ωB97X-D3(BJ) run on gas-phase silylation Ru(C2H5)Cp(CO)2 + SiHCl3 → Ru(SiCl3)Cp(CO)2 + C2H6 finished: Ru-C distance (reacting bond in the first reactant) = 2.13 Å, Ru-C Mayer bond order (reacting bond in the first reactant) = 0.91, Hirshfeld charge on the Ru in the first reactant = 0.33 e, H-Si distance (reacting bond in the second reactant) = 1.47 Å, H-Si Mayer bond order (reacting bond in the second reactant) = 0.94
ωB97X-D3(BJ) run on gas-phase protolysis Ru(C2H5)Cp(CO)2 + CH3OH → Ru(C2H5)(CH3O)(CO)2 + CpH finished: Ru-C distance (reacting bond in the first reactant) = 2.25 Å, Ru-C Mayer bond order (reacting bond in the first reactant) = 1.82, Hirshfeld charge on the Ru in the first reactant = 0.33 e, H-O distance (reacting bond in the second reactant) = 0.96 Å, H-O Mayer bond order (reacting bond in the second reactant) = 0.98
ωB97X-D3(BJ) run on gas-phase protolysis Ru(EtCp)(dmpd) + CH3OH → Ru(CH3O)(EtCp) + Hdmpd, Hdmpd: 2,4-dimethyl-1,3-pentadiene, dmpd: 2,4-dimethylpentadienyl finished: Ru-C distance (reacting bond in the first reactant) = 2.13 Å, Ru-C Mayer bond order (reacting bond in the first reactant) = 2.96, Hirshfeld charge on the Ru in the first reactant = 0.34 e, H-O distance (reacting bond in the second reactant) = 0.96 Å, H-O Mayer bond order (reacting bond in the second reactant) = 0.98
ωB97X-D3(BJ) run on transition state of the gas-phase silylation Ru(EtCp)2 + SiH4 → Ru(EtCp)(SiH3) + EtCpH, singlet path, step 2 of 2; EtCpH: 1-ethylcyclopentadiene finished: Ru-C distance (bond that the reaction breaks) = 2.05 Å, Ru-C Mayer bond order (bond that the reaction breaks) = 1.69, H-Si distance (bond that the reaction breaks) = 2.36 Å, H-Si Mayer bond order (bond that the reaction breaks) = 0.13, Ru-Si distance (bond that the reaction forms) = 2.36 Å, Ru-Si Mayer bond order (bond that the reaction forms) = 0.83
ωB97X-D3(BJ) run on product complex of the gas-phase protolysis Ru(EtCp)(dmpd) + CH3OH → Ru(CH3O)(EtCp) + Hdmpd, singlet; Hdmpd: 2,4-dimethyl-1,3-pentadiene, dmpd: 2,4-dimethylpentadienyl finished: Ru-C distance (bond that the reaction breaks) = 2.12 Å, Ru-C Mayer bond order (bond that the reaction breaks) = 2.41, H-O distance (bond that the reaction breaks) = 2.56 Å, H-O Mayer bond order (bond that the reaction breaks) = 0.00, Ru-O distance (bond that the reaction forms) = 2.05 Å, Ru-O Mayer bond order (bond that the reaction forms) = 0.66
ωB97X-D3(BJ) run on the gas-phase reaction Ru(cyclo[CHCHCHCHN])(EtCp) + SiH(NH2)3 → RuH(cyclo[CHCHCHCHN]) + Si(NH2)3(cyclo[C(CH2CH3)CHCHCHCH]), second reactant: a molecular model of a hydride on nitride; surface modeled: silicon nitride finished: Ru-C distance (reacting bond in the first reactant) = 2.16 Å, Ru-C Mayer bond order (reacting bond in the first reactant) = 2.51, Hirshfeld charge on the Ru in the first reactant = 0.31 e, Si-H distance (reacting bond in the second reactant) = 1.49 Å, Si-H Mayer bond order (reacting bond in the second reactant) = 0.95, Hirshfeld charge on the Si in the second reactant = 0.42 e
ωB97X-D3(BJ) run on transition state of the gas-phase reaction Ru(C2H5)Cp(CO)2 + HOSiH2OSiH2OH → Ru(OSiH2OSiH2OH)Cp(CO)2 + C2H6, singlet path, step 2 of 2; second reactant: a molecular model of a pair of neighbouring silanols; surface modeled: silica finished: Ru-C distance (bond that the reaction breaks) = 2.99 Å, Ru-C Mayer bond order (bond that the reaction breaks) = 0.18, H-O distance (bond that the reaction breaks) = 2.16 Å, H-O Mayer bond order (bond that the reaction breaks) = 0.04, Ru-O distance (bond that the reaction forms) = 2.99 Å, Ru-O Mayer bond order (bond that the reaction forms) = 0.08
ωB97X-D3(BJ) run on gaseous Ru(C2H4)⁻, doublet, anion of: (ethylene)ruthenium finished: Ru-C distance (center to ligand) = 2.045 Å